Simulation summary

The boron-zinc pair (B_Si–Zn_Si) in Si-I (charge 0, spin 1/2, about Cs symmetry, nucleus: Si with 3 Si at 2.32 to 2.36 Å and 1 Zn at 2.42 Å, with the most spin, mean of 2 alike) was studied in r2SCAN on HSE06 geometries (remark: the ground state is unsure; probably depends on the cell's size; the isotropic part lacks core polarization), where its isotropic ²⁹Si hyperfine coupling a equals -47.3 MHz and its axial ²⁹Si hyperfine coupling b (A∥ = a + 2b) equals -17.3 MHz.
Within r2SCAN on HSE06 geometries, the arsenic-arsenic pair (As_Si–As_Si) in α-quartz SiO2 (charge +1, spin 1/2, about C1 symmetry, nucleus: Si with 4 O at 1.61 to 1.64 Å, 3.19 Å from the atom with the most spin) (remark: this charge is never the stable one; the isotropic part lacks core polarization) is found to have an isotropic ²⁹Si hyperfine coupling a of -31.1 MHz and an axial ²⁹Si hyperfine coupling b (A∥ = a + 2b) of -2.16 MHz.
Within r2SCAN on HSE06 geometries, a gallium atom occupying a silicon lattice site (Ga_Si) in beta-Si3N4 (charge 0, spin 1/2, about Cs symmetry, nucleus: Si with 4 N at 1.72 to 1.77 Å, 1.77 Å from the atom with the most spin, mean of 2 alike) (remark: the isotropic part lacks core polarization) is found to have an isotropic ²⁹Si hyperfine coupling a of 23.8 MHz and an axial ²⁹Si hyperfine coupling b (A∥ = a + 2b) of 0.22 MHz.
The hydrogen-hydrogen pair (H_i–H_i) in 4H-SiC (4H polytype, charge -1, spin 1/2, about C1 symmetry, nucleus: Si with 1 H at 1.81 Å and 4 C at 1.89 to 1.94 Å, 3.88 Å from the atom with the most spin) was studied in r2SCAN on HSE06 geometries (remark: this charge is never the stable one; the isotropic part lacks core polarization), where its isotropic ²⁹Si hyperfine coupling a equals -69.8 MHz and its axial ²⁹Si hyperfine coupling b (A∥ = a + 2b) equals -4.64 MHz.
Within DD-PBE0 on HSE06 geometries, a vacancy of O next to a vacancy of O in Si2N2O in Cmc21 (charge +1, spin 1/2, about Cs symmetry, nucleus: Si with 1 O at 1.63 Å and 3 N at 1.72 to 1.75 Å, 2.99 Å from the atom with the most spin, mean of 2 alike) (remark: this charge is never the stable one; the isotropic part lacks core polarization) is found to have an isotropic ²⁹Si hyperfine coupling a of -7.45 MHz and an axial ²⁹Si hyperfine coupling b (A∥ = a + 2b) of -0.90 MHz.